Calculated properties

Na2LiSbSe4 (I-4) by DFT-PBEsol (remark: doubtful: it relaxed to a cell whose proportions differ from the given one's by over 8%) => volume 27 Å³/atom
AlNiO3 (R3c), on the lattice of TiNiO3 by hybrid DFT (HSE06) => computed band gap 0.0 eV
monoclinic Al8PAs3Sb4 (C2, No. 5) by DFT-PBEsol => lowest optical phonon at the zone centre (negative if imaginary) 55.75 cm⁻¹
hexagonal BrI (P63/mmc, No. 194) by PET-OMAD-S (machine-learned potential) (remark: doubtful: it includes the strain energy of another functional's geometry) => energy of formation 0.1 eV/atom; vs expt.: BrI (Cmc21): formation enthalpy -10.5 kJ/mol (298 K)